Computed values

Formula & System & Theory & Remark & E$_{rel}$ (q = +3, from the q = +2 geometry) [eV] & Huang–Rhys S of the final charge state +3 after a vertical transition at the geometry of charge state +2 & Effective phonon energy at charge +3, +3/+2 configuration coordinate [meV] & E$_{rel}$ (q = +2, from the q = +3 geometry) [eV] & Huang–Rhys S of the final charge state +2 after a vertical transition at the geometry of charge state +3 & Effective phonon energy at charge +2, +3/+2 configuration coordinate [meV] \\
\hline
monoclinic hafnia & interstitial Rh (Rh$_{\mathrm{i}}$), spin magnetic moments of 0 and 1 μB in charge states +3 and +2, respectively & r²SCAN & a lower electronic state was found; such values missed their lab check & 1.33 & 36 & 32 & 1.99 & 52 & 35 \\